## CuPSe in Pnma, orthorhombic
r²SCAN-L results
remark: doubtful: it includes the strain energy of another functional's geometry
heat of formation: -0.15 eV atom⁻¹

## (100)-oriented Pd₇Pt₃ surface in C2/m, monoclinic, 6.9 Å thick film
DFT (r2SCAN) results
⟨dNN⟩: 2.647 angstrom
film thickness measured between the outermost atomic centers: 5.405 angstrom
minimum atomic pair distance r_min: 2.575 angstrom

## Hg₄S₃Se in P3m1, trigonal, neutral Hg self-interstitial, 48 atoms/cell
hybrid DFT (HSE06) results
calculated ε(lowest unoccupied) − ε(highest occupied): 0.100 eV

## MgSbSe₂Br, slab cut parallel to the (110) plane, film thickness ~11 Å, plane indexed on the ordered lattice, I replacing the outermost Br atoms
HISS+SOC results
calculated energy band gap: 2.40 eV

## AgAu₃ in I4/mmm, tetragonal, Au-site In (site 1 of 2), 1-in-24 replacement
PET-MAD-S 1.6 (machine-learned potential) results
substitutional energy: -0.46 eV

## Ir₇Fe in I4/mmm, tetragonal
rMS-RPBEl results
electronic density of states near the Fermi level (within about 0.4 eV): 0.885 states/eV per atom
maximum local spin moment: 3.128 μ_B

## NiCdCs₂F₆ in Fm-3m, cubic
B1WC results
remark: not the ground state
calculated energy band gap: 4.52 eV

## WVNb₂C₃ in R3m, rhombohedral, neutral antisite Nb on the W sublattice, relative to the pure elements, supercell of 28 atoms
DFT (r2SCAN) results
ΔEf: -1.84 eV

## FeTa₂K₃O₉ in P-3m1, trigonal, neutral Ta monovacancy, relative to the pure elements, supercell of 30 atoms
DFT (PBEsol) results
remark: doubtful: the cell isn't fully relaxed
ΔEf: 15.77 eV

## SbVO₄ in I4₁md, tetragonal, neutral O monovacancy (next to 2 Sb and 1 V), 24 atoms/cell
sX-LDA results
remark: doubtful: the moment doesn't fit the electron count, so bands are partly filled on this k-mesh
calculated largest Eg near the Fermi energy: 0.351 eV
calculated ε(lowest unoccupied) − ε(highest occupied): 0.000 eV
total spin magnetic moment of the cell: 6.25 μ_B
maximum local spin moment: 1.939 μ_B

## (101)-oriented Ga₂MoNb₂ surface in P4/mbm, tetragonal, 9.3 Å thick film
HISS results
calculated energy band gap: 0.00 eV

## Bi₂AuZr₆ in P31m, trigonal, Zr-site Hf (11-fold site), 1-in-18 replacement
DFT (r2SCAN) results
cell length a: 7.906 angstrom
c-axis length: 3.831 angstrom
average distance from the dopant site to its 11 nearest neighbors: 3.238 angstrom
ΔV_atom/V_atom: -0.203 %

## Al₆AuBa in P4/mmm, tetragonal
PBEsol+D3(BJ) results
electronic density of states near the Fermi level (within about 0.4 eV): 0.267 states/eV per atom

## AlPd₆Y in P4/mmm, tetragonal
r²SCAN+D3(BJ) results
electronic density of states near the Fermi level (within about 0.4 eV): 0.610 states/eV per atom

## NaBTiO₄ in I-4, tetragonal
DFT (r2SCAN) results
remark: doubtful
conduction-band effective mass: 4.55 m₀

## NiSc₂La in P4/mmm, tetragonal, Ni-site Mn, 1-in-8 replacement
AM05 results
electronic density of states near the Fermi level (within about 0.4 eV): 1.232 states/eV per atom

## Ag2SbTe2Se in Cmc21
DFT (r2SCAN) results
Debye temperature derived from elastic moduli: 84.37 K

## eta-AuSn4 in Ccce
PET-OMAD-S (machine-learned potential) results
heat of formation: -0.11 eV atom⁻¹
lab value: AuSn4 (phase not stated): formation enthalpy = -9.25 kcal/mol (298.15 K)

## SrO2 in Cmcm, K substituting for Sr, 1 in 12
DFT (r2SCAN) results
cell length a: 5.206 angstrom
length of lattice vector b: 8.248 angstrom
c-axis length: 4.919 angstrom
average distance from the dopant site to its 8 nearest neighbors: 2.662 angstrom
ΔV_atom/V_atom: 1.300 %

## GaKPH in P3m1, trigonal, P-site N, 1-in-9 replacement
r²SCANh results
calculated largest Eg near the Fermi energy: 2.265 eV
calculated ε(lowest unoccupied) − ε(highest occupied): 2.265 eV

## MgYAl in P31m, Ga substituting for Al (next to 3 Mg and 6 Y), 1 in 9
SCAN+rVV10 results
remark: doubtful: it includes the strain energy of another functional's geometry
substitutional energy: -0.64 eV

## Pt₂Ta₂HfS₁₀ in P-1, triclinic, neutral Pt self-interstitial, 30 atoms/cell
r²SCAN+D3(BJ)+SOC results
electronic density of states near the Fermi level (within about 0.4 eV): 0.298 states/eV per atom

## (010)-oriented HgCsFCl₂ surface in P2₁/m, monoclinic, 4.5 Å thick film
sX-LDA results
remark: doubtful: the cells may differ in a second way, such as a distortion that only some of them made, so their differences needn't come from the stated change
calculated minimum vertical band gap: 4.736 eV

## CuAgYLa in P4mm, tetragonal
hybrid DFT (HSE06) results
electronic density of states near the Fermi level (within about 0.2 eV): 0.623 states/eV per atom

## Al₄Ni₅Sc in P4/mmm, tetragonal, Ni-site Ag (14-fold site), 1-in-20 replacement
TM results
electronic density of states near the Fermi level (within about 0.4 eV): 0.496 states/eV per atom

## GaZn₂NaO₄ in I-42m, tetragonal
hybrid DFT (HSE06) results
calculated energy band gap: 3.32 eV

## Al₂TiHf in P4/mmm, tetragonal, neutral antisite Ti on the Hf sublattice, relative to the pure elements, supercell of 32 atoms
r²SCAN+SOC results
remark: doubtful: it includes the strain energy of another functional's geometry
ΔEf: -0.06 eV

## Sc6Al2O in Fm-3m
DFT (r2SCAN) results
calculated density: 3.279 g cm⁻³
⟨dNN⟩: 2.395 angstrom
cell length a: 8.829 angstrom
mean nearest-neighbour (NN) distance of aluminum for a coordination number of 12: 3.121 angstrom

## AgPd₃Fe in C2/m, monoclinic
DFT (PBEsol) results
remark: doubtful: the cells may differ in a second way, such as a distortion that only some of them made, so their differences needn't come from the stated change
calculated density: 11.10 g cm⁻³
⟨dNN⟩: 2.630 angstrom
cell length a: 10.27 angstrom
length of lattice vector b: 2.753 angstrom
c-axis length: 10.23 angstrom
∠(a, c) of the conventional cell: 92.88 deg

## WTa₂HfC₄ in Cm, monoclinic
PET-OMat-S (machine-learned potential) results
volume per atom: 11.3 A^3/atom

## Cu3Al in P63/mmc, (10-10) surface, 8.9 Å film
DFT (PBEsol) results
surface energy σ: 1.57 J m⁻²

## BiSbTe₃ in Pmn2₁, orthorhombic, 2D form, layer count 2
r²SCAN+D3(BJ) results
⟨dNN⟩: 2.922 angstrom
height difference Δz between the highest and lowest atoms: 13.10 angstrom
avg. interlayer spacing: 7.109 angstrom